{"formula": "ordered SrHf₀.₅Ti₀.₅O₃", "sg": "Pmm2, No. 25", "xc": "LAK", "conduction-band effective mass [m_e]": 1.84}